formula; symmetry; system; functional; remark; work function [eV]
TaNbSb2; Imm2; (100) surface, 5.5 Å film; DFT (PBEsol); -; 4.45
MnBe3; Pm-3m, no. 221; (111) surface plane, 11.2 Å film; DFT-LDA; doubtful; 5.43